According to DFT (PBEsol), Ba3ZrSn2O9 (P4/mmm) (biaxial ε_∥ = -1.2%, (001) plane) has a reciprocal of the direction-averaged inverse hole effective mass of 1.721 m0.
In experiments on CoAs (Pnma), the formation enthalpy is -56.9 kJ/mol. At the SevenNet-l3i5 (machine-learned potential) level, CoAs (Pnma) shows a ΔH_f of -0.33 eV per atom.
At the DFT (PBE) level, InBP2 (R3m) ((10-10) in-plane biaxial strain of +3%, no out-of-plane cell relaxation) shows an average nearest-neighbor distance of 2.201 Å, a min. In–1NN distance of 2.484 Å and a longest In bond length in the first coordination shell of 2.648 Å.
According to r2SCAN meta-GGA, Y2Ni2Ga2O9 (Pbam) has a calculated lowest unoccupied minus highest occupied band energy on the Brillouin-zone sampling grid (can exceed the band gap, 0 if smaller than 0.1 eV) of 0.28 eV.
According to HSE06 hybrid DFT, a sheet of GaTe (on the lattice of GaSe) has a calculated smallest direct gap of 2.939 eV.
Experimentally, ZnO (wurtzite, P63mc) has a band gap of 3.2 eV. According to PBE0@PBE, ZnO (P63mc) has a calculated energy band gap of 3.21 eV.
Experimentally, unstrained CrN (phase not stated) has an ordered moment of 2.36 μB (for Cr, 4.2 K, low-temperature distorted phase, neutron diffraction). At the DFT (PBEsol) level, CrN (I4/mmm) (+2.4% biaxial strain in the (100) plane, other dimensions held) shows a largest local spin magnetic moment μ_spin of 2.270 Bohr magnetons, a ΔE vs. the undeformed cell of 17.97 meV/atom and a mean biaxial stress (tension positive) of 14.04 GPa.
According to DFT (PBE), Cd5ZnSe6 (R3) has a ρ_calc of 5.325 g cm⁻³, an average nearest-neighbor distance of 2.599 Å, a cell parameter a of 7.491 Å, a length of lattice vector c of 21.20 Å and a mean bond length between the Cd site and its 4 nearest neighbours of 2.679 Å.